Computed values

DFT-LDA predicts that the (001) sodium thioarsenate surface (I-43m, No. 217) (7.0 Å film) has an electron affinity χ of 4.19 eV.
PET-MAD-S 1.6 (machine-learned potential) predicts that a neutral selenium monovacancy (site 1 of 2) in Sn2S2SeTe (P1, No. 1) (24-atom cell, from the pure elements) (remark: doubtful: it includes the strain energy of another functional's geometry) has a defect formation enthalpy ΔH_f of 1.42 eV.
r2SCAN meta-GGA gives a neutral O vacancy (next to 3 Zr) in Zr3SiO8 (Cmmm) (24-atom cell) an average outward breathing displacement of the defect's nearest neighbours of -0.064 Å and a displacement d_max of the most displaced host atom of 0.282 Å.
optB86b-vdW predicts that the (11-20) surface of ZnGePAs (R3m) (8.0 Å film) (remark: doubtful: it includes the strain energy of another functional's geometry) has an E_surf of 0.65 J m-2.